DFT results

formula  space group  method  result
Cu₄Y₄O₉  Pmm2, no. 25  r²SCAN+U  density 5.06 g/cm³; energy above competing phases 57 meV/atom
Ag₃Mg₃Sc₄  Cmmm, no. 65  DFT (r2SCAN)  formation energy -0.14 eV per atom